Simulation summary

compound; symmetry; theory; volume [Å³/atom]
LiNiSn; No. 194; DFT-r2SCAN; 15.2